First-principles data

Crystal & Case & Method & Remark & ¹⁷O quadrupole coupling constant (C_Q) [MHz] \\
\hline
a-InGaZnO$_4$ (low density, 4.75 g/cc) & O atom (bonded to 2 In, 1 Ga and 1 Zn at 1.87 to 2.22 Å), pristine, quenched model 4 & r2SCAN with semicore states & such values missed their lab check; a learned potential made the glass & -2.28 \\